Computed values

Pd2P (Fm-3m), (311) surface, 8.5 Å film
functional: DFT (PBEsol)
surface formation energy: 1.31 J/m^2